Computed values

crystal & space group & case & method & energy relative to the unstrained cell [meV/atom] & mean in-plane stress, positive in tension [GPa] \\
\hline
monoclinic ZnCd2Cl6 & C2/m & biaxially strained by -0.8% in the (010) plane & PBE+D3(BJ) & 0.536 & -0.381 \\
rhombohedral InScN2 & R-3m & biaxially strained by +1% in the (10-10) plane & DFT (PBE) & 2.646 & 3.514 \\
Th2N2BrCl & P21/m & -1.5% biaxial strain in the (001) plane & DFT (PBEsol) & 4.108 & -2.332 \\
cubic CdRbF3 & Pm-3m & biaxially strained by -1.5% in the (110) plane & CHGNet 0.3.0+D3(BJ) (machine-learned potential) & 1.751 & -1.085 \\